DFT results

Q: What does r2SCAN+rVV10//rev-vdW-DF2 give for the reaction AlHF2* → AlHF* + F* on Mo(110) (remark: the same calculation in rev-vdW-DF2 missed its lab check; a bond is so stretched that an adsorbate may be little more than its pieces)?
A: The activation barrier from the adsorbed reactant is 0.58 eV.